Simulation summary

crystal	symmetry	system	method	remark	surface energy [J/m2]
Sr2CoWO6	I4/m	(100) surface, 8.3 Å film	MACE-MPA-0 (machine-learned potential)	not the ground state	1.04
EuFe₂P₂	I4/mmm	(1 0 1) facet, 3.5 Å film	HSE	doubtful: it includes the strain energy of another functional's geometry	0.57
RhZnSb	F4̄3m	(1 1 0) facet, 4.3 Å film	r2SCAN+D3(BJ)	-	1.23
YFeSi	P4/nmm	(1 0 0) facet, 12.0 Å film	PET-OMat-S (machine-learned potential)	-	1.60
Zr5C4N	Immm	(010) surface, 9.3 Å film	SG4	doubtful: it includes the strain energy of another functional's geometry	1.82
TiNb	P4/nmm	(110) surface, 4.6 Å film	PET-OMat-S (machine-learned potential)	-	1.72
Hf6Si2P	P-62m	(10-10) surface, 12.4 Å film	PET-OMat-S (machine-learned potential)	-	1.98
MgAg₂SiS₄	I4̄2m	(1 0 0) facet, 13.7 Å film	LDA	doubtful: it includes the strain energy of another functional's geometry	0.95
CuAsO₄	I4₁md	(1 1 0) facet, 9.0 Å film	GGA-PBEsol	-	0.48
Sc₃Te₄	C2/m	(1 1 0) facet, 7.8 Å film	LDA	doubtful: it includes the strain energy of another functional's geometry	0.78
NbCoGe	Pnma	(0 1 0) facet, 3.7 Å film	PET-OMat-S (machine-learned potential)	-	2.00
Hf₂Ni₂Au	P4/mbm	(1 0 0) facet, 6.9 Å film	GGA-PBEsol	-	2.27
SrPt₂GaGe	P4/nmm	(1 0 0) facet, 4.3 Å film	GGA-PBEsol	-	0.95
Fe₈Zn	I4/mmm	(1 1 0) facet, 11.9 Å film	r²SCAN	-	2.60
MoPd₅	P6̄2m	(101̄0) facet, 16.5 Å film	r²SCAN	-	1.85
YbAu₂Si₂	I4/mmm	(1 0 0) facet, 6.4 Å film	MACE-MPA-0 (machine-learned potential)	-	0.90
Ti₂ZnAl	P4/mmm	(1 1 0) facet, 7.9 Å film	GGA-PBEsol	-	1.89
CaScAuTe₃	P2₁/m	(1 0 0) facet, 7.8 Å film	r²SCAN	doubtful: it includes the strain energy of another functional's geometry	0.57
CsAuClF2	C2/m	(100) surface, 9.4 Å film	HSE	-	0.16
AgBiF₄	P4/mmm	(1 0 1) facet, 6.5 Å film	r²SCAN	-	0.33
SrMgGe	Pnma	(1 0 0) facet, 7.8 Å film	optPBE-vdW	doubtful: it includes the strain energy of another functional's geometry	1.01
Zr2Sb	I4/mmm	(100) surface, 6.1 Å film	TM	doubtful: it includes the strain energy of another functional's geometry	1.80
In2Ga3As2Sb3	Imm2	(100) surface, 4.3 Å film	r²SCAN	-	0.44
SrCaAg2As2	P-3m1	(11-20) surface, 8.9 Å film	HISS	doubtful: it includes the strain energy of another functional's geometry	0.77